First-principles data

compound, symmetry, system, method, remark, result
the reaction RuOF4(g) + 1/3 Al(CH3)3(g) → Ru(s) + 1/3 AlF3(g) + CF2O(g) + H2(g) + HF(g), -, -, ωB97M-V with measured sublimation enthalpies, this method missed its lab check, enthalpy change of the reaction at 298 K -5.83 eV
gas-phase reaction Si(OCH3)3(CH2CH2CH3) + C6H5OH → Si(OCH3)2(OC6H5)(CH2CH2CH3) + CH3OH, -, "second reactant: a molecular model of a phenolic hydroxyl; surface modeled: an oxidised carbon mask, or a resist", transition-state theory with Eckart tunneling on PW6B95-D3(BJ)//ωB97X-D3(BJ), not checked against measurements, decadic logarithm of the reaction rate constant in cm³ per molecule per second at 100 °C in the high-pressure limit -29.3; decadic logarithm of the reaction rate constant in cm³ per molecule per second at 200 °C in the high-pressure limit -26.7; decadic logarithm of the reaction rate constant in cm³ per molecule per second at 300 °C in the high-pressure limit -24.9; decadic logarithm of the reaction rate constant in cm³ per molecule per second at 400 °C in the high-pressure limit -23.7
Sr adatom on a free-standing 1H-WS2 monolayer with a V_S2 column vacancy (top and bottom S of the same column missing), -, -, RPBE on r²SCAN+rVV10 geometries, not checked against measurements, activation energy for penetration of the sheet from the site where it lands 8.88 eV
"fcc Ir(110) with 8.0 O atoms per nm², deposited at random and annealed", -, "mean of 2 samples, 125 Å² surface cell", LAK + Boltzmann transport, the same calculation in r2SCAN missed its lab check, "diffusivity of surface scattering, 1 - p (0 if perfectly specular) 0.586; direction-averaged (ρ − ρ_bulk)·d per surface of a thick film 4.15 μΩ cm nm; (ρ − ρ_bulk)·d per surface of a thick film, current parallel to [1-10] 3.11 μΩ cm nm; (ρ − ρ_bulk)·d per surface of a thick film, current parallel to [001] 5.19 μΩ cm nm"
dissociation of Si3H8* into SiH3SiHSiH3* and H* on the Si-terminated TiSi(210) surface (lattice parameters b < c < a), -, -, RPBE//rev-vdW-DF2, it probably has a faster way to split, energy of the activated complex relative to the reactant in the gas phase -0.31 eV
a-Ga-Zn-O (cation ratio Ga:Zn = 2:1), -, "O atom (bonded to 2 Ga and 1 Zn; 2.84 Å from the defect) at an O vacancy holding one H (charge +1; as H on metal; the missing O was bonded to 3 Ga; nearest metals Ga at 1.8 Å, Ga at 2.0 Å, Ga at 2.3 Å, Zn at 3.2 Å and Ga at 3.3 Å)", DFT (r2SCAN), such values missed their lab check; a learned potential made the glass, ¹⁷O NMR quadrupolar coupling parameter C_Q 4.32 MHz; quadrupole asymmetry parameter η 0.74
"hydroxylated monoclinic HfO2(-111), with 2.3 terminal OH and 2.3 bridging OH per nm²", -, "band of the bend of OH bonded to two Hf (the lower in wavenumber of 2 such; 2 modes per cell) at the reacting site before the step O-H* + HfBr4 → O-HfBr3* + HBr, 1.3 nm² cell", DFT (PBEsol), not checked against measurements, IR intensity per cell with the field normal to the surface 43 km/mol
layered hexagonal Al0.75Sc0.25N (layers constrained to be planar) doped with 6.25% Be on the cation sublattice and charge-compensated by 2.08% vacancies on the N sublattice, -, "0 GPa, Al33Sc12Be3N47 quasirandom supercell, single configuration", r²SCAN+rVV10, -, effective number of nearest neighbors of Al 4.5; average first-shell bond length of Al 1.961 angstrom; effective number of nearest neighbors of Sc 4.8; average first-shell bond length of Sc 2.096 angstrom; effective number of nearest neighbors of Be 3.0; average first-shell bond length of Be 1.798 angstrom
α-cristobalite SiO2(101) at a single-silanol coverage of 4.9 groups/nm², -, "etch step (*O)2(*S)SiF + CH3F(g) → (*O)2SiF2 + *S(CH3) (CH3F breaking the Si-S back bond; S in place of one of the site's O neighbours), periodic slab with a lateral area of 1.63 nm²", transition-state theory on rev-vdW-DF2//r²SCAN+rVV10, r2SCAN+rVV10 missed its lab check on barriers, log10 of the forward rate per vacant site (s⁻¹) from the gas at a reactant partial pressure of 1 Torr and 25 °C -20.8; log10 of the forward rate per vacant site (s⁻¹) from the gas at a reactant partial pressure of 1 Torr and 250 °C -11.2; log10 of the forward rate per vacant site (s⁻¹) from the gas at a reactant partial pressure of 1 Torr and 600 °C -5.9; log10 of the rate constant in s⁻¹ for passage from the adsorbed state through the TS at 25 °C -16.7; log10 of the rate constant in s⁻¹ for passage from the adsorbed state through the TS at 250 °C -5.0; log10 of the rate constant in s⁻¹ for passage from the adsorbed state through the TS at 600 °C 1.4
free pair of neutral beryllium and mercury atoms, -, energetically most favorable electronic state identified, scalar-relativistic r²SCAN, -, highest occupied molecular orbital (HOMO) energy at r = 0.15 Å -5.83 eV; highest occupied molecular orbital (HOMO) energy at r = 0.2 Å -5.91 eV; highest occupied molecular orbital (HOMO) energy at r = 0.25 Å -5.97 eV; highest occupied molecular orbital (HOMO) energy at r = 0.3 Å -5.81 eV; highest occupied molecular orbital (HOMO) energy at r = 0.35 Å -5.53 eV; highest occupied molecular orbital (HOMO) energy at r = 0.4 Å -5.35 eV
wurtzite Al0.75Sc0.25N doped with 16.7% Ga on the cation sites, -, "(0001) layer biaxially strained by -2%, one quasi-random Al28Sc12Ga8N48 structure, one polar domain", DFT (PBEsol), the same calculation in r2SCAN+rVV10 missed its lab check, "d33,eff of a clamped film along the film normal 5.14 pm/V"
AlCl3 on clean anatase TiO2(101), -, "adsorbed without dissociation, 0.86/nm²", ωB97M-V//r²SCAN+rVV10, "not checked against measurements; counts from the monomer, though the vapour can be largely dimers", binding energy to the surface (negative if bound) -2.73 eV
free pair of neutral helium and thallium atoms, -, "lowest state found, E(AB) − E(A) − E(B)", scalar-relativistic Hartree-Fock, "not checked against measurements; lacks spin-orbit coupling, which matters here", V(r = 0.6 Å) 163.8 eV; V(r = 0.7 Å) 100.6 eV; V(r = 0.8 Å) 64.58 eV; V(r = 0.9 Å) 42.50 eV; V(r = 1 Å) 28.19 eV; V(r = 1.1 Å) 18.91 eV
gas-phase electron-impact dissociative ionization NiCl2 + e⁻ → Cl⁺ + NiCl + 2e⁻, -, -, ωB97M-V//ωB97X-D3(BJ), not checked against measurements; an electronic state is unsure, thermochemical threshold at 0 K 16.73 eV
gadolinium- and gallium-doped Pca2_1 ZrO2 with the two dopants on 6.25% and 6.25% of the cation sites respectively and 3.12% of the O sites vacant for charge compensation, -, "fully relaxed (zero stress), one Zr28Gd2Ga2O62 SQS realization, single ferroelectric domain, Voigt axes 1 ∥ long lattice vector and 3 ∥ P counted from fluorite", DFT (r2SCAN), not checked against measurements; functionals disagree widely, "piezoelectric strain coefficient d33,f of a laterally clamped film, along c 6.30 pm/V"
the reaction Rh(Me-amd)(CO)2* + O* → Rh(CH3NC(CH3)NCH2)(CO)2* + OH* on Rh(111), -, "Me-amd: N,N'-dimethylacetamidinate", optB88-vdW//rev-vdW-DF2, the same calculation in rev-vdW-DF2 missed its lab check, ΔE‡ from the separately adsorbed reactants 1.28 eV
"Si(100)-(2×1), with one Cl on each dimer atom", -, "C atom (in C2HF3O2; bonded to 3 F and C) of reacted CF3COOH (inserted into a surface Si-Si bond), coverage 0.85 per nm²", r²SCAN on r²SCAN+rVV10 geometries, other products may be lower, Bader atomic charge q(C) in the electronic ground state 1.88 e
beta-Si3N4, P63/m, "As on N's site, charge -3, spin 1/2, on the N site with 3 Si at a mean 1.74 Å, about C1 symmetry, nucleus: Si with 4 N at 1.71 to 1.75 Å, 5.29 Å from the atom with the most spin", PBEsol on HSE06 geometries, this charge is never the stable one; the isotropic part lacks core polarization, A_iso(²⁹Si) -18.2 MHz; axial spin-dipolar term b of the ²⁹Si A-tensor (A∥ = a_iso + 2b) -0.54 MHz
pristine Co(0001), -, "ordered monolayer of the phosphonic acid C6H7O3P (R-PO(OH)2 → RPO3* + H2, R = phenyl), molecular coverage 3.17 nm⁻², 1 per periodic cell", BEEF-vdW on rev-vdW-DF2 geometries, not checked against measurements, SAM formation energy per molecule vs the unfunctionalized surface and gas-phase precursor (negative if exothermic) -1.04 eV; bare-substrate work function 5.14 eV
amorphous form of InGaZnO4, -, "O atom (neighbours Zn at 1.98 Å (which has 4 O), In at 2.08 Å (5 O), In at 2.13 Å (4 O), Ga at 2.32 Å (4 O); 2.23 Å from the defect) at an O vacancy (charge 0; the missing O was bonded to 1 In, 2 Ga and 1 Zn; nearest metals Ga at 1.5 Å, Ga at 1.7 Å, Zn at 2.2 Å, In at 2.4 Å and Ga at 3.5 Å)", r²SCAN with a full core hole, such values missed their lab check; a learned potential made the glass, oxygen K-edge absorption threshold shift ΔE relative to the same atom in the absence of the defect -0.10 eV; shift in the center of gravity of the O K-edge absorption relative to the same atom without the defect -0.13 eV
Ti2N, P42/mnm, "tantalum-on-titanium substitution (Ta_Ti), chemical-potential range limited by precipitation of the pure elements or by vacancies forming spontaneously, without other compounds as competing phases", PBEsol on r²SCAN geometries, not checked against measurements, dissolution energy of Ta from bulk Ta (Ti-rich) 0.66 eV; dissolution energy of Ta from bulk Ta (N-rich) -1.55 eV
"hydroxylated wurtzite ZnO(10-10), with 3.0 terminal OH, 3.0 bridging OH and 3.0 H2O per nm²", -, -, PBEsol ΔSCF on r²SCAN+rVV10 geometries, "its calibration, in a metal, may not carry over", vacuum-referenced Zn 2p3/2 XPS binding energy of the interior component at a depth of roughly 6 Å (calibrated to a single measured peak) 1025.55 eV
"orthorhombic (oIII, Pca2_1) Hf0.75Zr0.25O2 with 4.69% of its oxygen sites left vacant without charge compensation", -, "fully relaxed (zero stress), one Hf24Zr8O61 SQS realization, single ferroelectric domain, Voigt axes 1 ∥ long lattice vector and 3 ∥ P counted from fluorite", DFT (PBEsol), not checked against measurements, "piezoelectric tensor component d33 -3.6 pm/V; piezoelectric tensor component d31 -1.4 pm/V; piezoelectric tensor component d32 -2.0 pm/V; piezoelectric tensor component d15 -2.0 pm/V; piezoelectric tensor component d24 8.0 pm/V; piezoelectric strain coefficient d33,f of a laterally clamped film, along c -4.80 pm/V"
a bilayer of α-In2Se3 (fourfold side down) on α-In2Se3 (fourfold side up) in AcBbA BaAcB stacking, -, "sites lettered from the bottom, anions in capitals", rev-vdW-DF2, not checked against measurements; sensitive to the choice of valence shells, d_int (distance between the layers' facing atomic planes) 3.091 angstrom